Within r²SCAN+rVV10, the band of the O-H stretch of hydrogen-bonded OH bonded to Si (the lower in wavenumber of 2 such; one mode per cell) at the reacting site after the step Mg-O-H* + Hf(NMe2)4 → Mg-O-Hf(NMe2)3* + HNMe2 (earlier: MgCp2 binds at O-H and loses Cp as CpH, then H2O replaces the grafted group's Cp with OH, releasing CpH) on (101)-oriented alpha-cristobalite SiO2 with 4.9 Q3 Si-OH surface sites per nm² (1.6 nm² cell) (remark: such values missed their lab check in r2SCAN+rVV10; the product may have lower forms) is found to have a harmonic wavenumber of 2782 cm-1 and a harmonic wavenumber with D in place of H of 2040 cm-1.